[r2SCAN] ferroelectric orthorhombic hafnium(IV) oxide, zirconium-on-hafnium substitution complexed with a nitrogen-on-oxygen substitution, charge +3, at a 3-fold site of O, C1 symmetry, local vibrational mode: the 2nd highest of 2, mainly a stretch of O-N (remark: may lie within the host's longitudinal optical band): mode kinetic energy fraction on the defect N = 0.62, mode kinetic energy fraction on O at 1.46 Å from the defect's N = 0.27
[binary-encounter-Bethe (BEB) theory on G0W0 levels//ωB97X-D3(BJ)] gaseous CuCp(PH3), name: (cyclopentadienyl)(phosphine)copper (remark: not checked against measurements): electron-impact ionisation rate coefficient for Maxwellian electrons at kT = 2 eV = 1.1e-15 m³/s, electron-impact ionisation rate coefficient for Maxwellian electrons at kT = 3 eV = 6.4e-15 m³/s, electron-impact ionisation rate coefficient for Maxwellian electrons at kT = 5 eV = 3.3e-14 m³/s, electron-impact ionisation rate coefficient for Maxwellian electrons at kT = 10 eV = 1.5e-13 m³/s
[LDA on r2SCAN+rVV10 geometries] free-standing (100) nanosheet of β-Ga₂O₃ (C2/m) containing 6 layers of cations, Miller indices referred to a 12.2 × 3.0 × 5.8 Å cell, 2×1 surface cell, 5 H₂O adsorbed per 35 Å² cell on each surface (remark: not checked against measurements; some molecules are loosely bound and turn easily; sensitive to the arrangement of H): magnitude of the vacuum-level step across the film = 0.05 eV
[RPBE ΔSCF on r2SCAN+rVV10 geometries] clean Mo(110), C atom (bonded to 2 H, C and P) of intact adsorbed BuPO3H2, θ = 0.65 nm⁻² (remark: not checked against measurements; a charge-transfer final state, so the main line may lie higher): core-level C 1s binding-energy shift (relative to C bonded to 2 H, C and P in gaseous BuPO3H2, after adding the adsorbate-free surface's work function) = -0.22 eV
[r2SCAN] alpha-quartz SiO2 [P3221], C on Si's site next to Ge on Si's site, net spin 1 μB at charge +1 and 0 μB at charge 0 (remark: one vibration describes it poorly; from an extrapolated curve; such barriers missed their lab check, and real ones can be far lower): Eb,p (classical, CC diagram, q = 0 before capture) = 0.78 eV, hole capture barrier from Marcus theory (initial charge state 0) = 0.52 eV
[r2SCAN] a-GaZnO (Ga:Zn = 2:1), Zn atom (bonded to 4 O; 3.98 Å from the defect) at an O vacancy holding two H (charge 0; as two H on metals; the missing O was bonded to 2 Ga and 1 Zn; nearest metals Ga at 1.7 Å, Zn at 1.8 Å, Ga at 2.1 Å, Ga at 3.0 Å and Ga at 3.3 Å) (remark: such values missed their lab check; a learned potential made the glass): QCC C_Q for Zn-67 = 31.5 MHz, asymmetry parameter of the nuclear quadrupole interaction = 0.43
[rev-vdW-DF2] (CH₃)₃CNH₂ adsorbed on the MeCp-precovered Rh(111) surface (1.9 MeCp/nm²), slab area 1.57 × 10⁻¹⁴ cm² per cell (remark: this method missed its lab check on clean surfaces): E_ads (negative if bound) = -1.25 eV
[CCSD(T)//ωB97X-D3(BJ)] gaseous CuCl(NMe3), name: chloro(trimethylamine)copper (remark: not checked against measurements; the ion is at best metastable): E(neutral) − E(anion) at the optimised anion geometry (weakly bound fragments) = 1.62 eV